Compound & Space group & Case & Functional & WF [eV] \\
\hline
LaV$_{6}$Sn$_{6}$ (10$\bar{1}$1) surface & P6/mmm & t$_{film}$ = 12.7 Å & HSE06 hybrid DFT & 4.41 \\
RhPt2Ge4 & C2/m & (010) surface, 6.7 Å film & r2SCAN meta-GGA & 4.49 \\
CoCu$_{2}$Al$_{4}$ & - & (100)-oriented slab, ≈12-Å-thick layer with the outermost Al substituted by Mg, indices in the ordered crystal's lattice basis & HSE06 hybrid DFT & 3.59 \\
Hf2NiZnN & P4/nmm & (100) surface, 8.5 Å film & r²SCAN+SOC & 3.84 \\
Sc$_{3}$Se$_{2}$S$_{2}$ (001) surface & C2/m & t$_{film}$ = 19.1 Å & DFT (PBEsol) & 4.45 \\
Pd$_{8}$Au$_{3}$ & - & (100)-oriented slab, roughly 8 Å in thickness, a {510} face of the cubic parent, outermost palladium substituted with silver & HSE06 hybrid DFT & 4.73 \\
V$_{4}$Pd (010) surface & Fmmm & t$_{film}$ = 4.2 Å & r²SCAN+D3(BJ)-ATM & 4.71 \\
TiAl & Pmma & (010) surface, 17.4 Å film & r²SCAN+D3(BJ)-ATM & 4.02 \\
RuCu$_{5}$ (100) surface & C2/m & t$_{film}$ = 7.7 Å & optB88-vdW & 4.95 \\
RhNiCuZn (110) surface & F$\bar{4}$3m & t$_{film}$ = 8.2 Å & r²SCAN+rVV10 & 4.87 \\
V$_{2}$IrC (11$\bar{2}$0) surface & R3m & t$_{film}$ = 5.6 Å & HSE06 hybrid DFT & 4.20 \\
Ti$_{3}$Pd$_{4}$In$_{2}$ (10$\bar{1}$0) surface & P$\bar{3}$m1 & t$_{film}$ = 7.7 Å & HSE06 hybrid DFT & 4.14 \\
Hf$_{3}$Mo$_{2}$Pd (010) surface & Cmmm & t$_{film}$ = 20.6 Å & r²SCAN+SOC & 4.50 \\
Ag$_{2}$In$_{3}$ (100) surface & C2/m & t$_{film}$ = 4.5 Å & HISS & 4.23 \\
TaSn$_{2}$Se$_{6}$ & - & neutral vacant selenium site (VSe) (next to 3 Sn) in a sheet, 27 atoms/cell & HSE06 hybrid DFT & 5.31 \\
Pd2GeSi & P4mm & (110) surface, 19.3 Å film & HISS & 4.77 \\